{"formula": "fluorinated w-ZnO(10-10), 11.9 F nm⁻²", "case": "surface Zn atom (bonded to F and 2 O, and to Cl of the adsorbate; 1.0 Å below the adsorbate-free surface's top heavy atom) beside reacted SiCl4 (split into Cl3Si (on O) and Cl (on Zn)), surface concentration Γ = 0.75 nm⁻²", "xc": "HSE06 ΔSCF on r2SCAN+rVV10 geometries", "remark": "its lab check passed, but had no case like this; the surface is metastable, as it has a lower form; other products may be lower", "Zn 2p3/2 binding energy shift relative to the substrate peak [eV]": 0.70}